First-principles data

Within PBEsol+D3, In substituting for Si in β-Sr2SiO4 in P21/c (1 in 4) (remark: doubtful: it includes the strain energy of another functional's geometry) is found to have a substitution energy E_sub of 7.92 eV. Co substituting for Sn in D019 Ni3Sn (1 out of 6) was studied in SevenNet-l3i5 (machine-learned potential), where its substitution energy E_sub equals 1.17 eV. Zn substituting for Mn in full-Heusler Co2MnGa (1 out of 8) was studied in MACE-MPA-0 (machine-learned potential), where its substitution energy E_sub equals 0.39 eV. Within r2SCAN meta-GGA, Zn substituting for In in Ca2Au3InGa4 in P-4m2 (1 out of 4) is found to have a substitution energy E_sub of 0.05 eV.